First-principles data

crystal, space group, system, method, computed maximum gap around the Fermi energy [eV], computed occupied-unoccupied gap [eV], lab value
ferroelectric orthorhombic ZrO2, -, -, HISS, 6.416, 6.416, ZrO2 (phase not stated): band gap 5.8 eV
zinc-blende CdS, F-43m, "Pd substituting for Cd, 1 in 16", LDA, 0.333, 0.000, "undoped CdS (cubic, F-43m): band gap 2.41 eV"